[r2SCAN meta-GGA] tetragonal Ba4BiGaSb2O12 (No. 83): electronic dielectric permittivity ε_el (r2SCAN meta-GGA) = 4.88
[r2SCAN meta-GGA] monoclinic CsB2PO6(100) slab (No. 15): surface energy = 0.33 J/m^2
[r2SCAN meta-GGA] rhombohedral Lu6IrO12 (No. 148): compression modulus = 164 GPa
[r2SCAN+U] triclinic Ca4CrIrV2O12 (No. 2): volume = 10.8 Å³ per atom
[r2SCAN+rVV10] Ba3Si4C2 (I4/mcm): E_f = -0.33 eV/atom
[isotropic Eliashberg theory in r2SCAN] hexagonal ScMo2B4P (No. 187), spin-orbit: if heavy: superconducting critical temperature T_c from the isotropic Eliashberg equations = 7.7 K
[r2SCAN+rVV10] monoclinic Ag2NOF7(11-2) slab (No. 5): surface energy = 0.21 J/m^2
[r2SCAN meta-GGA] tetragonal Co2Ni (No. 139): E_f = 0.01 eV/atom
[r2SCAN meta-GGA] tetragonal MgZn4Te5(120) slab (No. 82): VBM depth below vacuum = 5.55 eV
[r2SCAN meta-GGA] orthorhombic aluminum phosphide (No. 55): ρ = 2.30 g/cm^3, E_compound − E_competing phases = 43 meV/atom, E_coh = 4.19 eV/atom [measured: AlP (F-43m): cohesive energy 4.21 eV per atom (atomisation enthalpy); AlP (cubic, F-43m): density 2.4 g/cm³ (300 K)]
[r2SCAN+U] rhombohedral NiMn(BO3)2(0001) slab (No. 148): surface energy = 1.21 J/m^2
[r2SCAN meta-GGA] monoclinic TaNb4C4N (No. 12): E_f = -0.76 eV/atom